Simulation summary

With r²SCAN, we obtain for the Cd_In defect (site 2 of 2) in SnIn2CaTe4 (P2/m, No. 10) (1/8 substitution) an a-axis length of 7.712 Å, a lattice parameter b of 4.428 Å, a c lattice constant of 7.788 Å, an avg. dopant–NN distance (6 neighbors) of 3.085 Å and a ΔV_atom/V_atom of -0.480 %.

Calculations on YB6 (Pm-3m, No. 221) with r²SCAN yield an a-axis length of 4.089 Å. As measured, YB6 (Pm-3m) has a = 4.1 Å (cubic).

With r²SCAN, we obtain for the Na_Li defect (site 1 of 2) in hexagonal LiO (P6_3/mmc, No. 194) (1/36 substitution) an a-axis length of 3.125 Å, a c lattice constant of 7.658 Å, an avg. dopant–NN distance (6 neighbors) of 2.234 Å and a ΔV_atom/V_atom of 1.665 %.

Calculations on GaZr4C2P (P-6m2, No. 187) with r²SCAN yield an a-axis length of 3.407 Å and a c lattice constant of 13.08 Å.